DFT results

Compound  Space group  Functional  States at the Fermi level [per eV per atom]
monoclinic Au5In  No. 12  r2SCAN  0.29